With r²SCAN, we obtain for ZrTi₃Nb (C2/m, no. 12) a formation energy of 0.1 eV per atom.

With r²SCAN+rVV10, we obtain for La₄GeSb₂ (I-42d, no. 122) a formation energy of -1.2 eV per atom.